First-principles data

Q: What does phonons alone in r2SCAN, at 300 K give for La<sub>3</sub>Ta<sub>2</sub>N<sub>6</sub> (#139)?
A: The r2SCAN electron mean free path at 300 K is 7.8 nm.

Q: What does r2SCAN+rVV10 give for CaAs<sub>2</sub>P (#2)?
A: The ρ is 4.17 g cm⁻³, the formation energy with respect to competing phases is 5 meV atom⁻¹ and the cohesive energy (E<sub>coh</sub>) is 3.69 eV/atom.

Task: estimate the r2SCAN result for KTaO3 (Pm-3m).
Answer: calculated energy band gap 2.6 eV
As measured, it has a band gap of 3.5 eV (perovskite, approximate).

Q: What does r2SCAN give for Mg<sub>2</sub>Sn<sub>2</sub>As<sub>3</sub>P (#5)?
A: The κ<sub>L</sub> along the highest-κ direction at 300 K (r2SCAN, BTE) is 14.06 W m-1 K-1.

Q: What does r2SCAN+rVV10 give for ZnTeO<sub>4</sub> (010) (#13)?
A: The specific surface energy is 0.9 J m⁻².

Task: estimate the Boltzmann equation in PET-OMat, on a structure that the potential relaxed and DFT didn't result for In<sub>7</sub>Te<sub>10</sub> (#155) (temperature: 300, grain: 50).
Answer: κ<sub>l</sub>,avg (grain size 50 nm, 300 K, MLIP-BTE) 0.31 W m-1 K-1

Q: What does r2SCAN with the coupling to phonons give for NiZnAl<sub>4</sub> (#123) (spin-orbit: if heavy)?
A: The Sommerfeld coefficient γ (r2SCAN, SOC-corrected where applicable) is 5.13 mJ/(mol K²).

Task: estimate the HSE06 with spin-orbit coupling result for Sn<sub>3</sub>Se<sub>4</sub> (#166).
Answer: HSE06+SOC band gap 0.00 eV and topological gap (HSE06) 0.00 eV

Task: estimate the Boltzmann equation in r2SCAN result for Al<sub>5</sub>Sb<sub>3</sub>Te<sub>3</sub> (#25).
Answer: off-diagonal share of the lattice thermal conductivity at 300 K from r2SCAN Boltzmann transport 0.61 %, max-to-min anisotropy ratio of the phonon thermal conductivity at 300 K from r²SCAN BTE calculations 2.54, lattice thermal conductivity along the least conductive direction at 300 K (r2SCAN) 5.40 W m-1 K-1, r2SCAN BTE mode-averaged phonon linewidth normalized by frequency at 300 K 0.44 % and average κ<sub>L</sub> at 300 K (BTE, r2SCAN) 8.81 W m-1 K-1

Q: What does r2SCAN+rVV10 give for Sc<sub>2</sub>TlC (#194)?
A: The total magnetic moment per atom is 0.0 μ_B/atom.

Q: What does r2SCAN give for MnCo2Ga4 (R-3m)?
A: The compression modulus is 143 GPa.

Task: estimate the r2SCAN+U with the gap of HSE06, with independent particles result for K<sub>2</sub>CrO<sub>3</sub> (#15).
Answer: Im(ñ) of the film at 248 nm 0.11 and film n at 248 nm 2.06

Task: estimate the isotropic Eliashberg theory in r2SCAN result for Mo2C (P-31m).
Answer: r2SCAN-based critical temperature within the isotropic Migdal–Eliashberg formalism 15.2 K
Experimentally, Mo2C (phase not stated) has a superconducting temperature of 2.78 K (possibly carbon-deficient).

Q: What does r2SCAN give for CaCu<sub>4</sub>As<sub>2</sub> (#166)?
A: The modulus of rigidity is 22 GPa and the modulus of elasticity in tension is 62 GPa.

Q: What does r2SCAN give for CaMg2F6 (P42/mnm)?
A: The compression modulus is 92 GPa.

Task: estimate the r2SCAN+rVV10 result for MgSiAsP (#9).
Answer: E<sub>form</sub> -0.5 eV/atom

Q: What does a fit to the RPA's screening (on r2SCAN's bands) give for Rb<sub>2</sub>Sn<sub>3</sub>O<sub>7</sub> (#62)?
A: The inverse screening length μ is 1.37 Å⁻¹.

Q: What does r2SCAN give for Ge<sub>2</sub>TeS (#11)?
A: The compression modulus is 22 GPa.

Q: What does HSE06 give for Ag2ZnSiTe2S2 (C2)?
A: The total magnetic moment per atom is 0.0 μ_B/atom.

Q: What does r2SCAN+rVV10 give for Sb<sub>2</sub>OSe<sub>2</sub> (001) (#129)?
A: The specific surface energy is 0.2 J m⁻².

Task: estimate the r2SCAN, from the Fermi surface result for Pd4Se (P-421c).
Answer: directionally averaged Drude plasma energy 2.60 eV

Task: estimate the r2SCAN result for Ca<sub>2</sub>Pd<sub>6</sub>P<sub>3</sub> (#189).
Answer: volume 17 A^3/atom

Task: estimate the r2SCAN, for one domain at 0 K result for NbCoSn (F-43m).
Answer: abs(d<sub>33</sub>) 0.0 pC/N

Q: What does HSE06 give for Hg<sub>2</sub>SiO<sub>4</sub> (#62)?
A: The calculated minimum direct band gap is 1.90 eV, the ρ is 7.16 g cm⁻³ and the formation energy with respect to competing phases is 68 meV atom⁻¹.

Task: estimate the HSE06 result for OsAl<sub>3</sub> (#136).
Answer: calculated minimum direct band gap 1.44 eV

Task: estimate the r2SCAN result for fcc calcium metal (#225).
Answer: intrinsic resistivity at 300 K 6 μΩ-cm
When it is measured, the resistivity is 3.6 μΩ cm (fcc, 295 K).

Q: What does PBE0 give for KZrF5 (P21/c)?
A: The E<sub>form</sub> is -3.7 eV/atom.

Task: estimate the AMSET without the carriers' screening of phonons (r2SCAN's bands fitted to HSE06's, with spin-orbit coupling) result for SnWO4 (Pnna).
Answer: AMSET-calculated electron mobility μ<sub>e</sub> at 900 K 1 cm²/(V s), peak n-type thermoelectric power factor S²σ at 900 K from AMSET 2.9 μW/(cm K²), n-type Seebeck coefficient S (10¹⁹ cm⁻³, 900 K, AMSET) -507 uV/K, maximum n-type thermoelectric figure of merit at 900 K for an assumed κ<sub>L</sub> 0.23, electron drift mobility along the second-best axis at T = 900 K from AMSET 1 cm²/(V s) and electron POP scattering rate at 900 K (undoped crystal) 808.5 per ps

Task: estimate the r2SCAN+U result for Cu<sub>7</sub>V<sub>6</sub>O<sub>19</sub> (#2).
Answer: volume 11 A^3/atom

Task: estimate the r2SCAN result for the (100) surface of TiRh3 (Pm-3m).
Answer: specific surface energy 2.6 J m⁻²

Q: What does r2SCAN give for Ba<sub>2</sub>Mg<sub>3</sub>Si<sub>4</sub> (001) (#12)?
A: The work function Φ is 3.3 eV.

Q: What does r2SCAN give for TbSnTe (#129)?
A: The E<sub>form</sub> is -1.1 eV/atom.